{"formula": "Si(111)–SiO2 interface", "case": "Si atom (bonded to 4 O at 1.59 to 1.64 Å; 5.4 Å into the amorphous SiO2 from the interface) in a stack", "xc": "HSE06 ΔSCF", "remark": "atoms' shifts narrowly missed their lab check; one small model of the interface; the frozen core made Si's shifts 12% too large in test molecules; includes this model's interface dipole", "Si 2p CLS vs. mean BE inside the Si [eV]": 4.07}
{"formula": "diamond cubic silicon", "sg": "No. 227", "case": "defect pair of an interstitial N atom and an interstitial N atom, charge 0, atom: Si with 4 Si at 2.31 to 2.36 Å, 3.3 Å from the defect", "xc": "HSE06 ΔSCF on r2SCAN geometries", "remark": "such values missed their lab check; one k-point can split like atoms by about 0.3 eV; the frozen core may make Si's shifts 10 to 20% too large", "Si 2p core-level shift relative to the perfect crystal [eV]": -0.23}
{"formula": "model 3 of a 4H-SiC slab with SiO2-covered polar surfaces", "case": "Si atom (bonded to 3 O at 1.67 to 1.78 Å and 2 C at 1.95 to 2.09 Å; bonded to the added C; 1.2 Å into the amorphous SiO2 from the interface at the C face (000-1) of 4H-SiC) at interstitial C (charge -1; spin moment 1 μB; 0.4 Å into the amorphous SiO2 from the interface at the C face (000-1) of 4H-SiC) in a stack", "xc": "HSE06 ΔSCF", "remark": "atoms' shifts narrowly missed their lab check; one small model of the interface; the mean of any spin-split line; a lower structure may be missing; the frozen core made Si's shifts 12% too large in test molecules; not converged with the cell's size", "Si 2p core-level shift (CLS) referenced to the same atom in the defect-free cell [eV]": -1.15}